[GGA-PBEsol] ordered Ga0.25Al0.75As (space group Pmm2, No. 25): theoretical lowest direct bandgap = 1.347 eV; vs experiment: Ga0.25Al0.75As (alloy, F-43m): smallest direct gap 2.42 eV (300 K, Schottky barrier photoresponse)
[WC] tin selenide SnSe, sheet, both in-plane lattice constants changed by -1%: E_vac − E_CBM = 3.51 eV
[GGA-PBEsol] AgHgAsTe3 (space group Cc, No. 9): formation energy from the elements = -0.03 eV per atom
[LDA] Sn2CS2 (space group I4/mmm, No. 139): formation energy from the elements = 0.42 eV per atom
[GGA-PBEsol] BSbO4 (space group I41/amd, No. 141): electron band mass = 0.27 mₑ
[GGA-PBEsol] GeTe, sheet, both in-plane lattice constants changed by +1%: lowest zone-center optical phonon frequency (negative if imaginary) = 55.57 cm⁻¹
[PET-OMAD-S (machine-learned potential)] PbZnSeTe (space group P3m1, No. 156): formation energy from the elements = -0.31 eV per atom
[GGA-PBEsol] beta-Lu2Si2O7, uniaxially strained by +2.4% along [100]: lowest zone-center optical phonon frequency (negative if imaginary) = 87.85 cm⁻¹, direction-averaged optical dielectric constant = 3.329, directionally averaged long-wavelength refractive index = 1.824; vs experiment: Lu2Si2O7 (C2/m): refractive index 1.74 (Ce-doped)
[PBE+D3] cadmium copper antimonide CdCuSb (space group F-43m, No. 216), at the lattice parameters of MgCuSb: near-Fermi-level density of states (DOS, window half-width ≈ 0.2 eV) = 0.288 states/eV per atom, average Fermi velocity = 8.750 10⁵ m/s
[LDA] CoCu (space group P63/mmc), +1.5% biaxial strain in the (0001) plane, other dimensions held: magnetic moment per atom = 0.81 μ_B/atom
[PBE+U] ordered ZnSe0.6Te0.4 (space group Imm2, No. 44), uniaxially strained by +2% along [001]: theoretical band gap = 1.01 eV
[PBE+U] Gd-Cu-Ga compound GdCu3Ga7 (space group R-3c, No. 167): atomic volume = 16.9 A^3/atom